First-principles data

crystal  space group  case  method  remark  work function φ [eV]
NbCrSi  P-62m  (10-10) surface, 11.4 Å film  PBEsol  -  4.4
tetragonal Ti3MoRu2(101)  No. 123  d_slab = 11.6 Å  r2SCAN+SOC  -  3.8
monoclinic Au3Cu2(001)  No. 12  d_slab = 8.9 Å  r2SCAN+SOC  doubtful: the k-mesh, or the interpolation on it, may be too coarse  4.9
tetragonal Ni3B(110)  No. 82  d_slab = 11.8 Å  PBEsol  -  5.1
tetragonal Sr2AgGa(110)  No. 123  d_slab = 13.5 Å  HSE06  -  2.7
rhombohedral Y2BiTe(11-20)  No. 166  d_slab = 4.4 Å  SG4  -  3.2
BaZrPd2Sb2  P-3m1  (11-20) surface, 6.8 Å film  r2SCAN  -  3.6
hexagonal Ti2Co3Si(10-10)  No. 194  d_slab = 8.3 Å  HISS  -  4.1
rhombohedral Au3Sb2(11-20)  No. 166  d_slab = 5.9 Å  rev-vdW-DF2  -  4.7
rhombohedral In3Se4  No. 166  two-dimensional (2D) nanosheet, 1 monolayer  rVV10  -  5.3
tetragonal MoRhPt(110)  No. 107  d_slab = 5.8 Å  r2SCAN  -  4.9
Sc3Zr  -  (0001) film, about 8 Å thick  HSE06  -  3.9
Hf2CuZn6  P-3m1  (0001) surface, 11.1 Å film  BEEF-vdW  -  4.7
orthorhombic FeAl(010)  No. 74  d_slab = 8.0 Å  r2SCAN+rVV10  -  4.7
rhombohedral InAu2Sb(11-20)  No. 166  d_slab = 10.4 Å  PBEsol+D3  doubtful: the cell's symmetry or starting geometry may have kept it from a lower structure  4.4
Ni5As  C2/m  (110) surface, 8.1 Å film  HSE06  -  4.9
orthorhombic TaCo(110)  No. 63  d_slab = 12.7 Å  PBEsol  -  4.2
monoclinic Ca2Pd6Sb(100)  No. 12  d_slab = 19.0 Å  rev-vdW-DF2  -  4.0
Ru2Co2NiSi10  -  (110) slab, film thickness ~9 Å, plane indexed on the ordered lattice, Ir replacing the outermost Co atoms  HSE12  doubtful: this k-mesh is coarse for a metal  5.0
tetragonal Hf2NbCN2(110)  No. 107  d_slab = 11.2 Å  r2SCAN+SOC  -  2.7
monoclinic BaAg3Sb2(100)  No. 12  d_slab = 7.9 Å  r2SCAN  -  3.5
tetragonal ordered Hf0.5Zr0.5Ag(110)  No. 99  d_slab = 12.1 Å  HSE06  -  4.3
tetragonal Cr2Mn3Al(110)  No. 123  d_slab = 5.9 Å  r2SCAN  doubtful  4.7
cubic Ti2WAl(110)  No. 225  d_slab = 4.5 Å  r2SCAN  -  3.9